TaNb2MoAl12 (space group Pmmm), neutral v_Al defect (site 3 of 6), supercell size: 32 atoms, reference: pure elements | PBEsol | E_form 1.89 eV
TiNb2TaC4 (space group P2/m), neutral Nb_Ta defect, supercell size: 32 atoms, reference: pure elements | PET-OMAD-S (machine-learned potential) | E_form 0.22 eV
LuSH (space group P4/nmm), neutral v_S defect, supercell size: 24 atoms, reference: pure elements | PBE | E_form 3.65 eV
Bi3SbTe6, neutral Sb_Bi defect (site 3 of 3) in a sheet, supercell size: 20 atoms, reference: pure elements | PBE | E_form 0.29 eV
W (space group Im-3m), neutral W interstitial, 32-atom cell, from the pure elements | PBEsol | E_form 12.85 eV
Ge2SSe (space group Pmn2_1), neutral S_Se defect, biaxial ε_∥ = +2.4%, (010) plane in the ordered lattice's basis, cell size 32 atoms, μ_i at pure-element values | rev-vdW-DF2 | E_form -0.26 eV
Zn3BN3 (space group P4/mmm), neutral v_B defect, supercell size: 28 atoms, reference: pure elements | MACE-MPA-0 (machine-learned potential) | E_form 3.31 eV
GaAlInN3 (space group P3m1), neutral v_Ga defect, supercell size: 24 atoms, reference: pure elements | AM05 (remark: doubtful: it includes the strain energy of another functional's geometry) | E_form 5.09 eV